{"formula": "cubic AlMn", "sg": "Pm-3m", "xc": "MS2", "formation energy [eV/atom]": -0.25, "measured": "AlMn (phase not stated): formation enthalpy = -43.4 kJ/mol"}
{"formula": "monoclinic ZrHfN2O", "sg": "Cm", "xc": "DFT-LDA", "remark": "doubtful: it includes the strain energy of another functional's geometry", "formation energy [eV/atom]": -2.72}
{"formula": "cubic RuVSi", "sg": "F-43m", "xc": "DFT (PBEsol)", "formation energy [eV/atom]": -0.25}
{"formula": "monoclinic ordered Sn0.25Si0.75O2", "sg": "C2", "xc": "DFT (PBE)", "remark": "doubtful: it includes the strain energy of another functional's geometry", "formation energy [eV/atom]": -2.38}
{"formula": "tetragonal CaRb2H2Cl2", "sg": "P4/mmm", "xc": "DFT-LDA", "formation energy [eV/atom]": -1.40}
{"formula": "hexagonal Na6CS", "sg": "P-6m2", "xc": "DFT (PBE)", "remark": "doubtful: it includes the strain energy of another functional's geometry", "formation energy [eV/atom]": 0.13}
{"formula": "monoclinic ordered MnGa0.6Al0.4", "sg": "C2/m", "case": "magnetic ordering: ferromagnetic", "xc": "DFT (PBEsol)", "remark": "doubtful: it includes the strain energy of another functional's geometry", "formation energy [eV/atom]": -0.18}
{"formula": "TaNb7C8", "sg": "Fmm2", "xc": "MACE-MPA-0 (machine-learned potential)", "formation energy [eV/atom]": -0.21}
{"formula": "orthorhombic InAuAsCl", "sg": "Pmn21", "xc": "PBE+D3(BJ)", "formation energy [eV/atom]": -0.18}
{"formula": "cubic AgPtMnGe", "sg": "F-43m", "xc": "r2SCAN+rVV10", "remark": "doubtful: it includes the strain energy of another functional's geometry", "formation energy [eV/atom]": -0.19}
{"formula": "TiWO5", "sg": "I4mm", "xc": "DFT (PBE)", "formation energy [eV/atom]": -2.39}
{"formula": "trigonal GeSn4C", "sg": "P3m1", "xc": "r2SCAN meta-GGA", "formation energy [eV/atom]": 0.53}